DFT results

r²SCAN+D3(BJ) predicts that a sheet of Cu2SnCl6 [R3] (4 layers) has an electron effective mass m* of 0.45 m₀. r²SCAN+SOC predicts that platinum on the palladium site (PtPd) (4-fold site) in La₂Pd₃AgP₄ [C222, No. 21] (substitution level 1/9) has an electronic DOS in a window of about ±0.4 eV centered on the Fermi energy of 0.326 states/eV per atom. GGA-PBEsol gives CrRh₂Co [I4/mmm, No. 139] (remark: doubtful) an electronic DOS in a window of about ±0.4 eV centered on the Fermi energy of 1.252 states/eV per atom, an electron spin polarization in an energy window around EF of -24.10 % and a largest atomic spin magnetic moment of 1.329 μ_B. r²SCAN predicts that the neutral titanium vacancy (VTi) (site 2 of 2) in Hf₃Ti₄TaN₈ [R3̄m, No. 166] (32-atom cell, μi = μi(pure element)) has an E_f of 2.55 eV. B1WC gives geikielite (MgTiO3) [R-3] a calculated largest eigenvalue gap in the neighborhood of the Fermi level of 5.105 eV and a calculated E_LUMO − E_HOMO of 5.105 eV. Experiment gives it a band gap of 3.7 eV (298 K). MS1 predicts that the (100) surface of Ni2CuIn [I4/mmm] (5.8 Å film) has an electronic DOS in a window of about ±0.2 eV centered on the Fermi energy of 0.567 states/eV per atom. HSE gives fluorine on the oxygen site (FO) (site 1 of 24) in K₄H₄Se₂Mo₅O₂₃ [C2, No. 5] (substitution level 1/46) (remark: doubtful) a calculated largest eigenvalue gap in the neighborhood of the Fermi level of 2.341 eV. vdW-DF-C09 gives Rh₄Ni₃Ge [I4/mmm, No. 139] an electronic DOS in a window of about ±0.2 eV centered on the Fermi energy of 1.400 states/eV per atom, an electron spin polarization in an energy window around EF of -3.59 % and a largest atomic spin magnetic moment of 0.339 μ_B. HSE06+D3 gives a sheet of Mg2SeI2 [R-3m] (3 layers) an EA of 3.24 eV. GGA-PBEsol predicts that CaZn [P6₃/mmc, No. 194] has an electronic DOS in a window of about ±0.4 eV centered on the Fermi energy of 0.727 states/eV per atom. GAM predicts that the neutral antimony vacancy (VSb) (site 6 of 6) in Ga₅Al₃As₂Sb₆ [Pm, No. 6] (32-atom cell, μi = μi(pure element)) has an E_f of 2.36 eV. TM gives BaMg₂Ga₆(100) [Immm, No. 71] (8.6 Å slab) (remark: doubtful: it includes the strain energy of another functional's geometry) a surface energy of 0.93 J m⁻².